formula & symmetry & case & method & result \\
\hline
NbSeI$_{3}$ & C2/c & - & r2SCAN+rVV10 & electron mass (at 3° from c) 0.93 m_e; electron mass (along b) 6.8 m_e; electron mass (at 3° from the normal to the bc plane) 8.3 m_e \\
LiCe$_{3}$SiS$_{7}$ & P6$_{3}$ & - & DFT (r2SCAN) & net magnetic moment 0.25 μB/atom \\
CuAuSeS$_{3}$ & P2$_{1}$/m & - & r2SCAN shifted to the HSE06 gap & refractive index at 589 nm (at 42° from a) 3.80; refractive index at 589 nm (at 40° from c) 4.18; refractive index at 589 nm (along b) 4.47 \\
Ag3Mn(PO4)2 & P-1 & - & hybrid DFT (HSE06) & calculated band gap 2.69 eV \\
Y$_{2}$Pt$_{2}$Zn$_{15}$ & R$\bar{3}$m & - & DFT (r2SCAN) & plasma frequency 4.22 eV; rms Fermi velocity 5.53 ×10⁵ m/s; resistivity times mean free path 16.4 ×10⁻¹⁶ Ω m²; lowest plasma frequency 3.87 eV; highest plasma frequency 4.85 eV; resistivity times mean free path along best axis 12.8 ×10⁻¹⁶ Ω m² \\
Ca$_{2}$Zn$_{15}$Al$_{2}$ & R$\bar{3}$m & - & DFT (r2SCAN) & permittivity at 633 nm (ε1) -7.4; permittivity at 633 nm (ε2) 42 \\
Ni$_{7}$Pt$_{2}$Cu & P$\bar{1}$ & - & DFT (r2SCAN) & elastic constant (C44) 95.2 GPa; elastic constant (C55) 97.2 GPa; elastic constant (C66) 82.3 GPa; elastic constant (C14) 12.1 GPa; elastic constant (C15) 6.3 GPa; elastic constant (C16) -33.2 GPa \\
C12H9ClN4Pt & C2/c & - & r2SCAN+rVV10 & electrons per atom (filled shells, H 1s) 0.7; band centre from the valence band top (filled shells, H 1s) -6.90 eV; electrons per atom (filled shells, Cl 3p) 5.7; band centre from the valence band top (filled shells, Cl 3p) -1.81 eV \\
PbMgFe2O6 & R3 & - & r2SCAN+U shifted to the HSE06 gap & calculated onset above band gap 0.31 eV; onset of direct absorption at 10 per μm 3.29 eV; direct absorption at 589 nm 0.00 per μm; efficiency of an ideal solar cell 0.5 μm thick by direct absorption 6.5 % \\
TaCu3Zn2 & P4/mmm & - & DFT (r2SCAN) & plasma frequency 6.62 eV; rms Fermi velocity 7.79 ×10⁵ m/s; resistivity times mean free path 9.02 ×10⁻¹⁶ Ω m²; lowest plasma frequency 4.78 eV; highest plasma frequency 7.36 eV; resistivity times mean free path along best axis 7.20 ×10⁻¹⁶ Ω m² \\
Hf$_{5}$Ru$_{6}$In & Immm & - & DFT (r2SCAN) & electrons per atom (filled shells, In 5p) 2.2; band centre from the Fermi level (filled shells, In 5p) -3.30 eV \\
Yb$_{3}$CoSn$_{6}$ & Cmcm & Mössbauer hyperfine parameters of 119Sn & DFT (r2SCAN) & mean isomer shift against CaSnO3 or SnO2 2.11 mm/s \\
ZrTeS & C2/m & - & r2SCAN+rVV10 & states at Fermi level with spin-orbit coupling 0.06 per eV per atom \\
Sc$_{4}$RhIr$_{2}$Ga & R$\bar{3}$m & - & DFT (r2SCAN) & shear modulus 60.5 GPa; Young's modulus 159 GPa; Poisson ratio 0.32; density 8.96 g/cm³; hydrostatic bulk modulus 145 GPa; universal anisotropy index 0.30 \\
VCo2Ni & P4/mmm & - & DFT (r2SCAN) & permittivity at 633 nm (ε1) -5.2; permittivity at 633 nm (ε2) 51 \\
RbLiTl$_{2}$Se$_{2}$ & Pmc2$_{1}$ & - & r2SCAN+rVV10 & volume 29.8 Å³/atom \\